compound, symmetry, method, remark, formation energy referenced to the Pnma phases of TiO2 and ZrO2 [meV atom⁻¹]
TiZrO4, "Pmc21, No. 26", PBEsol, doubtful: the cell and its end members may not have kept one structure, 34.45